{"formula": "amorphous La2O3", "case": "reaction La-O + H2 → La-H + H-O of one molecule with one La-O bond, at one 2.31 Å bond picked as typical, with the attacked La bonded to 5 O, and the leaving O to 4 La at angles of 98°, 103° and 124° to the bond, in the product", "xc": "r²SCAN+rVV10", "remark": "a learned potential made the glass; other bonds change too; the attacked bond doesn't fully break", "d(La–O) between the attacked and leaving atoms [Å]": 2.60, "La–H attack distance (target atom to the attacking atom of the molecule) [Å]": 2.31, "attacking hydrogen–transferred hydrogen separation [Å]": 2.82, "distance d(O–H) between the leaving and transferred atoms [Å]": 0.99}